CH3OH adsorbate on the aluminum-terminated (001) face of θ-CuAl2 by detailed balance with unit sticking on optB88-vdW//rev-vdW-DF2 (remark: the same calculation in rev-vdW-DF2 missed its lab check on binding energies) => log10 of the desorption rate constant in s⁻¹ (200 °C) 8.1, log10 of the desorption rate constant in s⁻¹ (300 °C) 9.5, log10 of the desorption rate constant in s⁻¹ (400 °C) 10.4
AlH3 adsorbed on Al-terminated γ-TiAl(110) by detailed balance with unit sticking on optB88-vdW//rev-vdW-DF2 (remark: the same calculation in rev-vdW-DF2 missed its lab check on binding energies) => log10 of the desorption rate constant in s⁻¹ (200 °C) -3.4, log10 of the desorption rate constant in s⁻¹ (300 °C) 0.0, log10 of the desorption rate constant in s⁻¹ (400 °C) 2.4
surface-bound Al(CH3CH(CH2)CH3)2(Me-amd) on CoAl(110) terminated by both aluminum and cobalt atoms, Me-amd: N,N'-dimethylacetamidinate by detailed balance with unit sticking on rev-vdW-DF2 (remark: this method missed its lab check on binding energies; the program warned about an electronic state) => log10 of the desorption rate constant in s⁻¹ (200 °C) -0.9, log10 of the desorption rate constant in s⁻¹ (300 °C) 3.1, log10 of the desorption rate constant in s⁻¹ (400 °C) 5.8
HI adsorbed on Ru(0001) by detailed balance with unit sticking on r2SCAN+rVV10//rev-vdW-DF2 (remark: the same calculation in rev-vdW-DF2 missed its lab check on binding energies; some starts fell apart, so it may be short-lived) => log10 of the desorption rate constant in s⁻¹ (200 °C) 5.5, log10 of the desorption rate constant in s⁻¹ (300 °C) 7.0, log10 of the desorption rate constant in s⁻¹ (400 °C) 8.1